compound; symmetry; system; method; remark; E_f [eV]
Y3AlO6; R-3; neutral yttrium interstitial, 40-site supercell, all Δμ = 0 relative to the elemental phases; DFT (PBEsol); -; 5.2
Ti3Nb2CN4; I4mm; neutral nitrogen-site vacancy (site 2 of 4), 50-site supercell, all Δμ = 0 relative to the elemental phases; r²SCAN+D3(BJ); -; 3.2
Sr2Sb2O2S3; C2/m; neutral oxygen interstitial, 27-site supercell, all Δμ = 0 relative to the elemental phases; DFT (PBEsol); -; -1.0
LaRhGa; P4/nmm; neutral hydrogen in an interstitial position, 24-site supercell, all Δμ = 0 relative to the elemental phases; SOGGA; doubtful: it includes the strain energy of another functional's geometry; -0.7
InSiS3; -; neutral In vacancy in a sheet, 30-atom cell, from the pure elements; LAK; doubtful: it includes the strain energy of another functional's geometry; 2.3
Hf3PtAl3Ge2; P31m; neutral hafnium-site vacancy, 27-site supercell, all Δμ = 0 relative to the elemental phases; DFT (PBEsol); -; 1.6
MgCu8In3; P3m1; neutral copper-site vacancy (site 1 of 4), 36-site supercell, all Δμ = 0 relative to the elemental phases; PET-OMAD-S (machine-learned potential); -; 0.8
Ni2CuAl3; P2_1/m; neutral nickel-site vacancy (site 1 of 2), 24-site supercell, all Δμ = 0 relative to the elemental phases; r2SCAN meta-GGA; -; 1.3
La2PdZn; P2_1/m; neutral lanthanum-site vacancy (next to 3 Pd and 4 Zn), 32-site supercell, all Δμ = 0 relative to the elemental phases; DFT (PBEsol); -; 2.2
Ba3Au; Cmcm; neutral barium-site vacancy (14-fold site), 24-site supercell, μ_Au at the Au-rich limit; PET-OMat-S (machine-learned potential); -; 0.4
Sr5Tl3; Fmmm; neutral thallium-site vacancy (site 1 of 3), 32-site supercell, μ_Tl at the Tl-rich limit; HSE06 hybrid DFT; doubtful: it includes the strain energy of another functional's geometry; 1.3
MgTiPd; P4/nmm; neutral titanium-site vacancy, 54-site supercell, all Δμ = 0 relative to the elemental phases; HSE06 hybrid DFT; doubtful: it includes the strain energy of another functional's geometry; 3.8
Cs2TlMnCl6; Fm-3m; neutral thallium antisite on the cesium site, 40-site supercell, all Δμ = 0 relative to the elemental phases; HSE06 hybrid DFT; doubtful: it includes the strain energy of another functional's geometry; 2.4
Zr2Sn2S3Se5; P3m1; neutral Sn-on-Se antisite (site 5 of 5), 36-atom cell, from the pure elements; SevenNet-l3i5 (machine-learned potential); doubtful: it includes the strain energy of another functional's geometry; 2.5
Zr3Ta5C8; Cm; neutral O interstitial, 48-atom cell, from the pure elements; MACE-MPA-0 (machine-learned potential); -; 0.8
Y3PtAl3Ge2; P-62m; neutral platinum interstitial, 27-site supercell, all Δμ = 0 relative to the elemental phases; SevenNet-l3i5 (machine-learned potential); -; 1.1
YCu3Ga2; Cmmm; neutral gallium-site vacancy, 36-site supercell, all Δμ = 0 relative to the elemental phases; r2SCAN meta-GGA; -; 1.8
Rb2CdSn; Cmcm; neutral Rb interstitial, 32-atom cell, from the pure elements; r2SCAN meta-GGA; -; 1.1
Ba3Ru2ZnO9; P-3m1; neutral O vacancy (next to 2 Ru), 30-atom cell, from the pure elements; r²SCAN-L; doubtful: it includes the strain energy of another functional's geometry; 3.7
NbWSi3C5; P3m1; neutral Cu interstitial, 40-atom cell, from the pure elements; HSE06 hybrid DFT; doubtful: it includes the strain energy of another functional's geometry; 0.5
ordered InP0.8As0.2; C2/m; neutral indium-site vacancy (site 1 of 3), 30-site supercell, all Δμ = 0 relative to the elemental phases; mBEEF; doubtful: it includes the strain energy of another functional's geometry; 2.1
Zr2O; P-3m1; neutral O vacancy, 27-atom cell, O-rich; SevenNet-l3i5 (machine-learned potential); doubtful: it relaxed to a cell whose proportions differ from the given one's by over 8%; 4.5
Y2AgSn; P4/mmm; neutral tin-site vacancy, 32-site supercell, all Δμ = 0 relative to the elemental phases; DFT (PBEsol); -; 2.4
HfZrCu2Sn4; P4mm; neutral Cu interstitial, 32-atom cell, from the pure elements; r²SCAN+D3(BJ); -; 1.0
EuFe4Al8; I4/mmm; neutral oxygen in an interstitial position, 26-site supercell, all Δμ = 0 relative to the elemental phases; HSE06 hybrid DFT; doubtful: it includes the strain energy of another functional's geometry; -1.7
Ca3Mg2Ag; C2/m; neutral hydrogen in an interstitial position, 36-site supercell, all Δμ = 0 relative to the elemental phases; r²SCAN+rVV10; -; -0.5
In8Se7S; P3m1; neutral S-on-Se antisite (site 5 of 7), 48-atom cell, from the pure elements; r²SCAN+D3(BJ); -; -0.2
TiNi4Au; F-43m; neutral Ni vacancy, 24-atom cell, from the pure elements; DFT (PBEsol); -; 1.5
ZrTa2Ir9; P4/mmm; neutral iridium-site vacancy (site 4 of 4), 24-site supercell, all Δμ = 0 relative to the elemental phases; HSE06 hybrid DFT; doubtful: it includes the strain energy of another functional's geometry; 3.8
Ba2Sn3S8; C2/m; neutral sulfur-site vacancy (site 1 of 3), 26-site supercell, all Δμ = 0 relative to the elemental phases; rev-vdW-DF2; doubtful: it includes the strain energy of another functional's geometry; 1.7
GaAlAsSb; P1; neutral arsenic-site vacancy (site 2 of 3), 36-site supercell, all Δμ = 0 relative to the elemental phases; HSE06 hybrid DFT; doubtful: it includes the strain energy of another functional's geometry; 4.1
Mg2Zn4S3Se3; Pm; neutral selenium-site vacancy (site 2 of 3), 24-site supercell, all Δμ = 0 relative to the elemental phases; AM05; doubtful: it includes the strain energy of another functional's geometry; 3.8